Task: estimate the DFT-r2SCAN result for sodium zinc orthophosphate (NaZnPO4) (I-4, no. 82).
Answer: average electron effective mass 0.51 m0